Calculated properties

Ti2PtAgAl2 (space group P-6m2), (11-20) surface, 4.4 Å film | HSE06 hybrid DFT | calculated band-gap energy 0.00 eV
rhombohedral Ti7C3N4 (space group R-3m), Zr(Ti) (site 2 of 4), with 14.3% zirconium | r2SCAN+D3(BJ) | near-Fermi-level density of states (DOS, window half-width ≈ 0.4 eV) 0.310 states/eV per atom
orthorhombic Al2Ba3GeSi (space group Imm2) | PET-MAD-S 1.6 (machine-learned potential) | lowest optical phonon frequency at Γ (imaginary shown as negative) 55.87 cm-1
Cs2RuO2Cl4 (space group I4/mmm), (100) surface, 3.6 Å film | HSE06 hybrid DFT | calculated band-gap energy 3.32 eV
tetragonal francium lithium tungsten oxide (FrLiWO4) (space group I-4), neutral V(Li), supercell size: 28 atoms | HSE06 hybrid DFT | calculated maximum bandgap in the neighbourhood of the Fermi energy 5.685 eV | calculated energy of the lowest unoccupied state relative to the highest occupied state 0.000 eV | total magnetization of the cell 1 μ_B | largest single-site spin moment (m_max) 0.110 μ_B
orthorhombic Ca2PtAu intermetallic (space group Amm2), Cu(Pt), 1 out of 6 | DFT (PBEsol) | near-Fermi-level density of states (DOS, window half-width ≈ 0.4 eV) 0.389 states/eV per atom
AlGeTe3, neutral V(Te) in a sheet, supercell size: 40 atoms | HSEsol | conduction band minimum below the vacuum level 4.04 eV
tetragonal HfMoGa6 intermetallic (space group P4/mmm), Ti(Hf), 1 out of 4 | PET-OMat-S (machine-learned potential) | ΔE_sub 0.00 eV
Hf2AlGa5 (space group Cmmm) | r2SCAN meta-GGA | ΔHf -0.39 eV/atom
rhombohedral CaCu2Al intermetallic (space group R3m), (11-20)-oriented surface, d_slab = 4.2 Å | HSE06 hybrid DFT | near-Fermi-level density of states (DOS, window half-width ≈ 0.2 eV) 0.681 states/eV per atom
cubic HfCo2Ga intermetallic (space group Fm-3m), neutral V(Hf), supercell size: 32 atoms | PBEsol+DMFT | largest persistent d-electron local moment in the paramagnet 0.331 μ_B | largest instantaneous d-shell magnetic moment 1.463 μ_B
tetragonal YRu4Sn6 intermetallic (space group I-42m), Si(Sn) (site 1 of 2), 1 out of 18 | DFT (PBEsol) | near-Fermi-level density of states (DOS, window half-width ≈ 0.4 eV) 0.555 states/eV per atom
orthorhombic YZn4Ga2 intermetallic (space group Cmmm), (110)-oriented surface, d_slab = 3.9 Å | MGGAC | near-Fermi-level density of states (DOS, window half-width ≈ 0.2 eV) 0.595 states/eV per atom
Sn2S3, neutral S vacancy (4-fold site) in a sheet, 30-atom cell | HISS | ionization potential 5.73 eV
rhombohedral KClF6 (space group R-3) | DFT (PBEsol) | atomic volume 14.6 A^3/atom
monoclinic yttrium gallium telluride (Y6GaTe5) (space group C2/m), neutral V(Y) (site 2 of 2), supercell size: 36 atoms | HSE06 hybrid DFT | near-Fermi-level density of states (DOS, window half-width ≈ 0.4 eV) 0.321 states/eV per atom
rhombohedral scandium hafnium nitride (Sc3Hf5N8) (space group R-3m), neutral Sc(Hf) (site 2 of 3), supercell size: 32 atoms | mBEEF | near-Fermi-level density of states (DOS, window half-width ≈ 0.4 eV) 0.236 states/eV per atom
AlIn2NiIr2Ti3, (010) thin film, ≈13-Å-thick layer with the outermost In substituted by Pb, indices in the ordered crystal's lattice basis | GAM | work function Φ 3.95 eV
orthorhombic Sn3Ge2Si3 (space group Pmm2), neutral Ge(Sn) (site 2 of 3), supercell size: 32 atoms | DFT (PBEsol) | calculated energy of the lowest unoccupied state relative to the highest occupied state 0.000 eV
tetragonal strontium manganese antimonide (SrMnSb2) (space group P4/nmm), (100)-oriented surface, d_slab = 8.7 Å | HSE06 hybrid DFT (remark: not the ground state; doubtful) | work function Φ 3.69 eV
hexagonal lanthanum gold antimonide (LaAuSb) (space group P6_3/mmc), Sn(Sb), 1 out of 12 | HSE06 hybrid DFT (remark: doubtful: it includes the strain energy of another functional's geometry) | ΔE_sub 0.48 eV
ilmenite NiTiO3 (space group R-3) | Hartree-Fock (remark: not the ground state) | largest single-site spin moment (m_max) 1.897 μ_B; vs experiment: ordered moment = 2.3 μB (for Ni, neutron diffraction)
tetragonal LaZnGa3 intermetallic (space group I4mm), neutral Zn(i), supercell size: 25 atoms | r2SCAN meta-GGA | near-Fermi-level density of states (DOS, window half-width ≈ 0.4 eV) 0.290 states/eV per atom
MgZrO3 (space group R-3) | DFT-LDA (remark: doubtful: it includes the strain energy of another functional's geometry) | ΔHf -3.50 eV/atom
monoclinic HgInAu4Ag2Mg4 (space group P2/m) | r2SCAN meta-GGA | mean separation ⟨d⟩ between silver and its 14 closest neighbors 3.024 Å | mean separation ⟨d⟩ between gold and its 14 closest neighbors 3.116 Å
trigonal molybdenum nitride (MoN) (space group P3m1), Bi(Mo), 1 out of 18 | r2SCAN meta-GGA | length of lattice vector a 2.890 Å | length of lattice vector c 2.893 Å | doped-site bond distance d_avg, averaged over the 6 nearest neighbours 2.418 Å | volume change per atom 3.852 %
Fe2AlSi (space group P4/mmm), Mn substituting for Fe, 1 in 16 | DFT (PBEsol) | near-Fermi-level density of states (DOS, window half-width ≈ 0.4 eV) 0.774 states/eV per atom | spin polarisation in the vicinity of the Fermi level -12.05 % | total magnetization of the cell 3.558 μ_B | largest single-site spin moment (m_max) 1.840 μ_B
tetragonal Y3Pt12Ga intermetallic (space group P4/mmm), neutral H(i), pure-element reservoirs, 32-atom supercell | DFT (PBEsol) | defect formation enthalpy ΔHf -0.13 eV
tetragonal RuPt5Pd4 intermetallic (space group P4/mmm), (110)-oriented surface, d_slab = 7.7 Å | r2SCAN meta-GGA (remark: doubtful) | near-Fermi-level density of states (DOS, window half-width ≈ 0.2 eV) 1.518 states/eV per atom
tetragonal yttrium gallium antimonide (YGa2Sb) (space group P4/mmm), As(Sb), 1 out of 8 | PET-OMAD-S (machine-learned potential) | ΔE_sub -0.16 eV
trigonal CoAuIn3 intermetallic (space group P3m1), neutral Au(i), supercell size: 30 atoms | r2SCAN meta-GGA (remark: doubtful: the average over energy may be far from the value at the Fermi level itself, and can even change the other way) | near-Fermi-level density of states (DOS, window half-width ≈ 0.4 eV) 0.392 states/eV per atom
tetragonal Ca8Y intermetallic (space group I4/mmm) | SevenNet-0 (machine-learned potential) | ΔHf 0.05 eV/atom